r²SCAN run on 3C-SiC, O_i defect, in the lowest-energy configuration along its migration path (remark: depends on the cell's size; not checked against measurements) finished: V_rel (q = 0) = 10.3 Å³